Calculated properties

- ZrSnS2Te2 in P3m1, -0.75% [11-20] uniaxial strain: rVV10 average volume per atom 28.0 Å³/atom
- La3AlS in Pm-3m: r2SCAN-L average volume per atom 32.7 Å³/atom
- Fe6AlGaSi4 in I4/mmm: r2SCAN meta-GGA average volume per atom 10.6 Å³/atom
- LaLiSTe in R-3m, biaxial ε∥ = +0.75%, (10-10) plane: DFT (PBEsol) average volume per atom 26.9 Å³/atom